Computed values

When hexagonal Sr2CoCuP2 [P-6m2] is calculated with PET-OMat-S (machine-learned potential), the elastic modulus C44 is 37.74 GPa, the VRH Poisson's ratio is 0.234, the polycrystalline longitudinal sound velocity is 5.029 km s⁻¹, the transverse sound velocity vt of the polycrystalline aggregate is 2.964 km s⁻¹ and the Debye temperature derived from elastic moduli is 357.3 K.

We ran SevenNet-0 (machine-learned potential) on tetragonal ScPtAg2 [P4/mmm] and found that its elastic modulus C44 is 25.09 GPa, its VRH Poisson's ratio is 0.388, its polycrystalline longitudinal sound velocity is 3.656 km s⁻¹, its transverse sound velocity vt of the polycrystalline aggregate is 1.563 km s⁻¹ and its Debye temperature derived from elastic moduli is 202.1 K.

When tetragonal CuTlO2 [P-4m2] is calculated with r²SCAN, the elastic modulus C44 is -8.65 GPa.

When tetragonal Ti4Pt5Al [P4/mmm] is calculated with PET-OMat-S (machine-learned potential), the elastic modulus C44 is 98.15 GPa, the VRH Poisson's ratio is 0.308, the polycrystalline longitudinal sound velocity is 4.767 km s⁻¹, the transverse sound velocity vt of the polycrystalline aggregate is 2.509 km s⁻¹ and the Debye temperature derived from elastic moduli is 336.2 K.

We ran PET-MAD-S 1.6 (machine-learned potential) on BaLiPt [P4/nmm] and found that its elastic modulus C44 is 20.87 GPa, its VRH Poisson's ratio is 0.310, its polycrystalline longitudinal sound velocity is 2.779 km s⁻¹, its transverse sound velocity vt of the polycrystalline aggregate is 1.457 km s⁻¹ and its Debye temperature derived from elastic moduli is 166.8 K.

When tetragonal Mn4Ni [I4/m] is calculated with SevenNet-l3i5 (machine-learned potential), the elastic modulus C44 is 142.5 GPa, the VRH Poisson's ratio is 0.368, the polycrystalline longitudinal sound velocity is 6.835 km s⁻¹, the transverse sound velocity vt of the polycrystalline aggregate is 3.121 km s⁻¹ and the Debye temperature derived from elastic moduli is 470.9 K.

We ran MACE-MPA-0 (machine-learned potential) on rhombohedral Re3PtS4Te4 [R3m] and found that its elastic modulus C44 is 13.27 GPa, its VRH Poisson's ratio is 0.308, its polycrystalline longitudinal sound velocity is 2.903 km s⁻¹, its transverse sound velocity vt of the polycrystalline aggregate is 1.528 km s⁻¹ and its Debye temperature derived from elastic moduli is 178.3 K.

We ran GGA-PBEsol on tetragonal Tl3MnCl5 [I4/mcm] and found that its elastic modulus C44 is 11.77 GPa, its largest single-site spin moment (m_max) is 4.200 Bohr magnetons, its VRH Poisson's ratio is 0.318, its polycrystalline longitudinal sound velocity is 2.378 km s⁻¹, its transverse sound velocity vt of the polycrystalline aggregate is 1.228 km s⁻¹ and its Debye temperature derived from elastic moduli is 136.0 K.